- monoclinic InGa2N3 (space group Cc, #9): r²SCAN (remark: signs depend on the cell's orientation) r23 Pockels coefficient 0.44 pm/V, r42 Pockels coefficient 0.43 pm/V, r31 Pockels coefficient -0.06 pm/V, r53 Pockels coefficient 0.02 pm/V
- cubic Ag3NbSe4 (space group P-43m, #215): r2SCAN and r2SCAN+rVV10 (remark: signs depend on the cell's orientation) r41 Pockels coefficient 0.39 pm/V
- trigonal HgGeS (space group P3m1, #156): r2SCAN and r2SCAN+rVV10 (remark: signs depend on the cell's orientation) r22 Pockels coefficient 3.03 pm/V, r33 Pockels coefficient 1.91 pm/V, r51 Pockels coefficient 1.66 pm/V, r13 Pockels coefficient 0.46 pm/V
- CaNb4O11 (space group P6322): r²SCAN (remark: signs depend on the cell's orientation) r41 Pockels coefficient -2.15 pm/V
- rhombohedral magnesium gallate (space group R3m, #160): r²SCAN (remark: signs depend on the cell's orientation) r33 Pockels coefficient -0.80 pm/V, r22 Pockels coefficient -0.70 pm/V, r51 Pockels coefficient 0.43 pm/V, r13 Pockels coefficient 0.19 pm/V
- monoclinic AsS2 (space group C2, #5): r2SCAN and r2SCAN+rVV10 (remark: signs depend on the cell's orientation) r63 Pockels coefficient 0.40 pm/V, r32 Pockels coefficient 0.00 pm/V
- tetragonal AgCd2GaTe4 (space group I-42m, #121): r2SCAN and r2SCAN+rVV10 (remark: signs depend on the cell's orientation) r41 Pockels coefficient 6.37 pm/V, r63 Pockels coefficient 5.94 pm/V
- monoclinic BCBF (space group Cm, #8): r²SCAN (remark: signs depend on the cell's orientation) r42 Pockels coefficient 0.38 pm/V, r21 Pockels coefficient -0.30 pm/V, r53 Pockels coefficient 0.15 pm/V, r11 Pockels coefficient -0.10 pm/V
- orthorhombic CaZn2Ti2O7 (space group Imm2, #44): r²SCAN (remark: signs depend on the cell's orientation) r51 Pockels coefficient 8.07 pm/V, r42 Pockels coefficient 6.60 pm/V, r13 Pockels coefficient 4.33 pm/V, r23 Pockels coefficient 4.19 pm/V, r33 Pockels coefficient 0.00 pm/V
- tetragonal Zr4O5N2 (space group I4cm, #108): r²SCAN (remark: signs depend on the cell's orientation) r13 Pockels coefficient -0.57 pm/V, r33 Pockels coefficient -0.40 pm/V, r51 Pockels coefficient -0.21 pm/V
- β-boron oxide: r²SCAN (remark: signs depend on the cell's orientation) r13 Pockels coefficient 0.42 pm/V, r33 Pockels coefficient -0.39 pm/V, r51 Pockels coefficient 0.35 pm/V, r23 Pockels coefficient 0.19 pm/V, r42 Pockels coefficient 0.18 pm/V
- tetragonal AgMg2InTe4 (space group I-42m, #121): r2SCAN and r2SCAN+rVV10 (remark: signs depend on the cell's orientation) r63 Pockels coefficient -4.40 pm/V, r41 Pockels coefficient -3.74 pm/V
- Mg2PN3 (space group Cmc21): r²SCAN (remark: signs depend on the cell's orientation) r33 Pockels coefficient -1.38 pm/V, r13 Pockels coefficient 0.21 pm/V, r42 Pockels coefficient -0.21 pm/V, r23 Pockels coefficient 0.11 pm/V, r51 Pockels coefficient 0.04 pm/V
- orthorhombic cadmium germanium nitride (space group Pna21, #33): r²SCAN (remark: signs depend on the cell's orientation) r13 Pockels coefficient -0.50 pm/V, r42 Pockels coefficient 0.23 pm/V, r51 Pockels coefficient -0.18 pm/V, r33 Pockels coefficient -0.10 pm/V, r23 Pockels coefficient -0.01 pm/V
- orthorhombic Ca2InGaS5 (space group Cmc21, #36): r²SCAN (remark: signs depend on the cell's orientation) r23 Pockels coefficient 2.12 pm/V, r13 Pockels coefficient 1.75 pm/V, r51 Pockels coefficient 0.56 pm/V, r42 Pockels coefficient -0.34 pm/V, r33 Pockels coefficient 0.34 pm/V
- BiCuMo2O8 (space group P1): r²SCAN (remark: signs depend on the cell's orientation) r33 Pockels coefficient 1.09 pm/V, r52 Pockels coefficient -0.97 pm/V, r12 Pockels coefficient -0.92 pm/V, r41 Pockels coefficient -0.89 pm/V, r42 Pockels coefficient -0.72 pm/V, r43 Pockels coefficient -0.18 pm/V